compound; symmetry; method; result
cubic Li₃In; Fm3̄m, cubic; PBE; ΔE_f -0.3 eV atom⁻¹
K4Ac7Cl25; Pm; HSEsol; total magnetic moment per atom 0.0 μB/atom
rhombohedral RbZrS₂; R3̄m, rhombohedral; r²SCAN+rVV10; "volumetric mass density 4.27 g/cm^3; energy relative to the most stable decomposition products 25 meV/atom; E_coh per atom 4.99 eV atom⁻¹; density of states at the Fermi level 0.41 per eV per atom"
Cs2Pt; Pnma; r²SCAN+rVV10; computed energy gap 2.0 eV
orthorhombic Ra₂ZnAs₂; Ibam, orthorhombic; HSE06; computed energy gap 1.2 eV
triclinic KAs₃O₄Cl₂; P1, triclinic; r²SCANh; cell volume per atom 23 A^3/atom
trigonal Ti₃FeCo₂; P3̄m1, trigonal; r2SCAN; bulk elastic modulus 153 GPa
TiI3Br; Pc; HSE06; computed energy gap 1.9 eV